DFT results

When LaYNb₂O₈ [C2] is calculated with PBEsol, the mean distance from La to its 8 nearest neighbours is 2.456 Å and the mean distance from Y to its 8 nearest neighbours is 2.372 Å.